Computed values

When Cl_i-Se_Si in diamond cubic silicon (lowest-energy configuration for each charge state) is calculated with HSE06, the (+1/0) defect level above the top of the valence band is 1.08 eV, the dε(+1/0)/dP, referenced to the VBM is -12 meV/GPa and the ∂(E_CBM − ε(+1/0))/∂P is -5 meV/GPa.
When Ge on P's site in InAl3P4 (P-43m) (an ordered alloy) is calculated with DD-RSH-CAM (remark: this method missed its lab check), the (+1/0) defect level above the top of the valence band is 0.39 eV, the (+1/0) defect level below the bottom of the conduction band is 2.16 eV, the (0/-1) defect level above the top of the valence band is 0.89 eV and the (0/-1) defect level below the bottom of the conduction band is 1.66 eV.
When Ta on Zr's site in ZrSiO4 (I41/amd) is calculated with r2SCAN with HSE06 band edges (remark: spin-orbit coupling matters here, and is left out; less sure for a partly filled d or f shell; the host's gap may be too narrow; this method missed its lab check), the (+1/0) defect level above the top of the valence band is 4.82 eV and the (+1/0) defect level below the bottom of the conduction band is 1.63 eV.
When Br on O's site in bixbyite In2O3 (Ia-3) (net spin 1 μB at charge +2 and 0 μB at charge +1) is calculated with HISS (remark: the host itself traps this carrier about as well; this method missed its lab check), the (+2/+1) defect level above the top of the valence band is 0.79 eV and the (+2/+1) defect level below the bottom of the conduction band is 2.76 eV.
When the point defect B_As in luzonite-type AlAs4Ga3 (alloy with ordered site occupancies) is calculated with DD-RSH-CAM (remark: may be too deep), the (-1/-2) defect level above the top of the valence band is 0.54 eV and the (-1/-2) defect level below the bottom of the conduction band is 1.36 eV.
When the point defect Se_N in cubic boron nitride (F-43m, no. 216) is calculated with HSE06 + a hydrogenic model with r2SCAN's band mass (remark: the host's gap may be too narrow; this method missed its lab check), the (+1/0) defect level above the top of the valence band is 5.68 eV and the (+1/0) defect level below the bottom of the conduction band is 0.11 eV.
When the point defect Pt_Ga in zinc-blende gallium phosphide (F-43m, no. 216) (spin state with total moment 0 μB for defect charge -1 and 1 μB for defect charge -2) is calculated with HISS (remark: the spin is unsure; this method missed its lab check), the (-1/-2) defect level above the top of the valence band is 1.68 eV and the (-1/-2) defect level below the bottom of the conduction band is 0.86 eV.
We ran G₀W₀@r2SCAN + r2SCAN relaxation energies on interstitial Pd in GaAl7N8 (Cm) (an ordered alloy) (remark: a lower state may be missing; less sure for a partly filled d or f shell; a charge may not be stable; an unsure finite-size correction; the host's gap may be too narrow; not converged with the cell's size; not checked against measurements) and found that its (+4/+3) defect level above the top of the valence band is 0.01 eV.
We ran DD-r2SCAN on the point defect Fe_Al in rhombohedral lanthanum aluminate (R-3c, no. 167) (spin state with total moment 4 μB for defect charge +1 and 5 μB for defect charge 0) and found that its (+1/0) defect level above the top of the valence band is 1.16 eV and its (+1/0) defect level below the bottom of the conduction band is 5.08 eV.
When Be on Si's site next to Mg on Si's site in 4H-SiC (P63mc) (in its lowest form at each charge) is calculated with HSEsol (remark: the spin is unsure; not checked against measurements), the (0/-1) defect level above the top of the valence band is 0.65 eV, the dε(0/-1)/dP, referenced to the VBM is 0 meV/GPa and the ∂(E_CBM − ε(0/-1))/∂P is 2 meV/GPa.
When In substitutional at the S site of freestanding single-layer 1T-HfS2 is calculated with r2SCAN+rVV10 with spin–orbit coupling (remark: such values missed their lab check), the (+2/+1) defect level above the top of the valence band is 0.85 eV, the (+2/+1) defect level below the bottom of the conduction band is 0.72 eV and the position of the +2/+1 defect transition level relative to E_vac is -5.79 eV.
We ran HSE06 on the point defect N_i in monoclinic zirconia (spin-polarized, total moment 0 μB at charge state +5 and 1 μB at charge state +4, not the lowest-energy structure but a metastable one at charge state +5) (remark: one charge is never the lowest (negative U); an unsure charge correction; the host itself traps this carrier about as well) and found that its (+5/+4) defect level above the top of the valence band is 0.44 eV and its (+5/+4) defect level below the bottom of the conduction band is 4.85 eV.
We ran HSE06 on r2SCAN geometries on amorphous ZrO2 with one added Sn atom (cell average, taking the minimum-energy configuration from each cell) (remark: not checked against measurements; a learned potential made the glass; this method may prefer other sites) and found that its (+4/+2) defect level above the top of the valence band is 3.01 eV.
We ran DD-RSH-CAM + a hydrogenic model with r2SCAN's band mass on the point defect Al_i in monoclinic arsenic triselenide (C2/m, no. 12) (remark: a lower state may be missing; this method missed its lab check) and found that its (+1/0) defect level above the top of the valence band is 0.94 eV and its (+1/0) defect level below the bottom of the conduction band is 0.00 eV.
When the point defect Ti_i in antimonselite (antimony selenide) is calculated with G₀W₀@r2SCAN + r2SCAN+rVV10 relaxation energies (remark: a lower state may be missing; less sure for a partly filled d or f shell; not converged with the cell's size; not checked against measurements), the (0/-1) defect level above the top of the valence band is 1.12 eV.
When the point defect Ti_i in stibnite antimony trisulfide (Pnma, no. 62) is calculated with G₀W₀@r2SCAN + r2SCAN+rVV10 relaxation energies (remark: a lower state may be missing; less sure for a partly filled d or f shell; not converged with the cell's size; not checked against measurements), the (+4/+3) defect level above the top of the valence band is 1.09 eV.
We ran DD-RSH-CAM on the point defect Be_Zn in inverse spinel zinc orthostannate (P4_122, no. 91) (Wyckoff 4a site, 6-fold coordinated by O, mean neighbour distance 2.13 Å) (remark: the carriers may be the host's own; a charge may not be stable; the host's gap may be too wide) and found that its (+2/+1) defect level above the top of the valence band is 1.15 eV and its (+2/+1) defect level below the bottom of the conduction band is 3.63 eV.
We ran HSE06 + a hydrogenic model with r2SCAN's band mass on the point defect Ag_i in rhombohedral Bi3SbTe6 (R-3m, no. 166) (alloy with ordered site occupancies) (remark: a lower state may be missing; spin-orbit coupling matters here, and is left out; less sure for a partly filled d or f shell; this method missed its lab check) and found that its (+1/0) defect level above the top of the valence band is 0.72 eV and its (+1/0) defect level below the bottom of the conduction band is 0.00 eV.
When the point defect Cd_Ge in rutile germanium dioxide (P4_2/mnm, no. 136) (spin state with total moment 1 μB for defect charge -1 and 0 μB for defect charge -2) is calculated with r2SCAN (remark: this method missed its lab check), the (-1/-2) defect level above the top of the valence band is 0.91 eV and the (-1/-2) defect level below the bottom of the conduction band is 1.59 eV.
When the point defect Pd_Zr in HZO (P-1, no. 2) (alloy with ordered site occupancies) is calculated with G₀W₀@r2SCAN + r2SCAN relaxation energies (remark: less sure for a partly filled d or f shell; the host's gap may be too narrow; not converged with the cell's size; not checked against measurements), the (-2/-3) defect level above the top of the valence band is 4.39 eV.
We ran HSE06 on OH on Se's site in free-standing monolayer SnSe (puckered) (remark: such values missed their lab check) and found that its (+1/-1) defect level above the top of the valence band is 1.07 eV, its (+1/-1) defect level below the bottom of the conduction band is 0.53 eV and its position of the +1/-1 defect transition level relative to E_vac is -3.71 eV.
When the point defect Sc_Si in orthorhombic silicon carbodiimide nitride (Aea2, no. 41) is calculated with HSE06 (remark: less sure for a partly filled d or f shell; the host's gap may be too narrow; not checked against measurements), the (0/-1) defect level above the top of the valence band is 0.64 eV and the (0/-1) defect level below the bottom of the conduction band is 5.14 eV.
When F_i-v_Ga in hexagonal gallium nitride (spin state with total moment 1 μB for defect charge +1 and 2 μB for defect charge 0) is calculated with HISS (remark: the spin is unsure; may be a broken-symmetry spin state; the same atoms are lower as another defect; this method missed its lab check), the (+1/0) defect level above the top of the valence band is 1.59 eV and the (+1/0) defect level below the bottom of the conduction band is 2.47 eV.
When the point defect O_N in sinoite (disilicon dinitride oxide) (spin state with total moment 1 μB for defect charge -2 and 0 μB for defect charge -3) is calculated with r2SCAN (remark: one charge is never the lowest (negative U); this method missed its lab check), the (-2/-3) defect level above the top of the valence band is 5.32 eV and the (-2/-3) defect level below the bottom of the conduction band is 0.31 eV.
When Si on S's site in zinc-blende ZnS (F-43m) is calculated with HSE06 (remark: a charge may not be stable; the host's gap may be too narrow), the (+2/+1) defect level above the top of the valence band is 0.93 eV, the (+2/+1) defect level below the bottom of the conduction band is 2.45 eV, the (+1/0) defect level above the top of the valence band is 1.13 eV and the (+1/0) defect level below the bottom of the conduction band is 2.25 eV.
We ran DD-r2SCAN on S_Ge-Bi_Ge in diamond-cubic germanium (spin state with total moment 0 μB for defect charge +1 and 1 μB for defect charge 0) (remark: it has rearranged away from the named sites; one charge is never the lowest (negative U)) and found that its (+1/0) defect level above the top of the valence band is 0.61 eV and its (+1/0) defect level below the bottom of the conduction band is 0.09 eV.
We ran DD-RSH-CAM + a hydrogenic model with r2SCAN's band mass on Er on Ge's site in Ge4SeS3 (P-1) (an ordered alloy, on the 2i site with 3 S neighbours at a mean 2.44 Å) (remark: this method missed its lab check; 4f levels left out) and found that its (+1/0) defect level above the top of the valence band is 1.54 eV and its (+1/0) defect level below the bottom of the conduction band is 0.03 eV.
We ran rev-vdW-DF2 on Nb on W's site beside Cl on S's site in free-standing monolayer 2H-WS2 (remark: such values missed their lab check) and found that its (0/-1) defect level above the top of the valence band is 2.17 eV, its (0/-1) defect level below the bottom of the conduction band is -0.30 eV and its position of the 0/-1 defect transition level relative to E_vac is -3.76 eV.
When the point defect O_i in triclinic Ge4SSe3 (P-1, no. 2) (alloy with ordered site occupancies) is calculated with HSE06 (remark: a lower state may be missing; this method missed its lab check), the (0/-2) defect level above the top of the valence band is 1.05 eV and the (0/-2) defect level below the bottom of the conduction band is 0.41 eV.
We ran HSE06 + a hydrogenic model with r2SCAN's band mass on the point defect S_Sb in cubic Al8As7Sb (F-43m, no. 216) (alloy with ordered site occupancies) (remark: this method missed its lab check) and found that its (+1/0) defect level above the top of the valence band is 1.63 eV and its (+1/0) defect level below the bottom of the conduction band is 0.03 eV.
We ran r2SCAN+rVV10 on r2SCAN geometries on an interstitial Nb impurity in hydrogenated silicon carbonitride dielectric (amorphous SiCN:H, [H] = 39 at.%) (cell average, taking the minimum-energy configuration from each cell) (remark: not checked against measurements; the glass is a bond-switching model; inside a band) and found that its (+3/+2) defect level above the top of the valence band is -0.59 eV.
When the point defect Cl_i in cubic Al3As4In (P-43m, no. 215) (alloy with ordered site occupancies) is calculated with G₀W₀@r2SCAN + r2SCAN relaxation energies (remark: a lower state may be missing; not converged with the cell's size; not checked against measurements), the (+1/-1) defect level above the top of the valence band is 1.01 eV.